DFT results

Interstitial N diffusion in zircon-type hafnium silicate (path: the lowest for long-range travel, charge +3) was studied in HSE06 (remark: not checked against measurements), where its activation energy for migration equals 2.61 eV, its activation volume for migration (positive when the barrier increases with pressure) equals 2.1 Å3, its ∂Em/∂ε_biax in the (001) plane, tensile strain positive equals 13 meV/%, its (∂Em/∂ε)_min over orientations, uniaxial stress along [100], tension positive equals -28 meV/% and its (∂Em/∂ε)_max over orientations, uniaxial stress along [100], tension positive equals 41 meV/%.
Within transition-state theory with Eckart tunneling on PBE0-D3(BJ)//ωB97X-D3(BJ), the homogeneous gas-phase protolytic reaction between GeCl4 and CH3CH(CH3)OH producing GeCl3OCH(CH3)2 and HCl (remark: the same calculation in ωB97M-V missed its lab check on rates) is found to have a common logarithm of the high-pressure limiting rate coefficient in cm³ molecule⁻¹ s⁻¹ at 100 °C of -23.0, a common logarithm of the high-pressure limiting rate coefficient in cm³ molecule⁻¹ s⁻¹ at 200 °C of -21.3, a common logarithm of the high-pressure limiting rate coefficient in cm³ molecule⁻¹ s⁻¹ at 300 °C of -20.2 and a common logarithm of the high-pressure limiting rate coefficient in cm³ molecule⁻¹ s⁻¹ at 400 °C of -19.5.
Within LAK on r2SCAN geometries, an O atom (bonded to 3 In; 3.84 Å from the defect) at interstitial H (charge -1; as H on metal; nearest metals Zn at 1.7 Å, Zn at 2.0 Å, In at 2.0 Å, In at 2.8 Å and Zn at 3.3 Å) in In-Zn-O in the amorphous phase (In:Zn at. ratio 1:2) (remark: such values missed their lab check; a learned potential made the glass; it may ionize in a larger cell; usually not the lowest form at this charge) is found to have a nuclear quadrupole coupling constant C_Q of ¹⁷O of 4.68 MHz.
Na substituting for Zn next to S substituting for O in wurtzite zinc oxide in P6_3mc, No. 186 (charge 0, spin 1/2, about C3v symmetry, nucleus: Zn with 3 O at 1.93 to 1.96 Å and 1 S at 2.28 Å, 2.28 Å from the atom with the most spin, mean of 3 alike) was studied in DD-PBE0 on HSE06 geometries (remark: this charge is never the stable one), where its quadrupole coupling constant of ⁶⁷Zn equals 20.4 MHz and its N↑ − N↓ in the atom's Voronoi cell equals 0.009 electrons.